r2SCAN+rVV10 gives a self-supporting (100)-cut sheet of tetragonal anatase (I41/amd) TiO<sub>2</sub> made up of 8 layers of cations ((2×1) cell, 2 H<sub>2</sub>O(ads)/72 Å² on each side) (remark: not checked against measurements; these methods wrongly put other TiO2 phases below rutile) an excess energy over bulk rutile (space group P42/mnm) and isolated H<sub>2</sub>O at 0 K of 139.7 meV per cation and an E<sub>rel</sub> of the parent bulk (ref. bulk rutile, P42/mnm) of -4.3 meV per cation.